Simulation summary

Calculations on a substitutional silver impurity at the gallium site in wurtzite GaN (charge 0, spin 1, about Cs symmetry, nucleus: Ga with 4 N at 1.93 to 1.95 Å, 1.93 Å from the atom with the most spin, mean of 2 alike) with hybrid DFT (HSE06) (remark: the isotropic part lacks core polarization) yield a gallium-69 hyperfine parameter along the principal axis of weakest coupling of -34.5 MHz, an intermediate-magnitude principal value of the ⁶⁹Ga hyperfine tensor of -34.7 MHz and a principal value of A(⁶⁹Ga) with the greatest magnitude of -36.1 MHz.